At the HSE06 level, the Zr_La-V_O complex in hexagonal lanthana (P3̄m1) (charge +2, spin 1/2, on the O site with 4 La at a mean 2.39 Å, about C3v symmetry, nucleus: La with 6 O at 2.36 to 2.65 Å, with the most spin, mean of 3 alike) (remark: hardly checked against measurements for such a metal; the orbital term is left out, and may be large; the isotropic part lacks core polarization) shows an isotropic ¹³⁹La hyperfine coupling a of 234 MHz and an axial ¹³⁹La hyperfine coupling b (A∥ = a + 2b) of 25.4 MHz.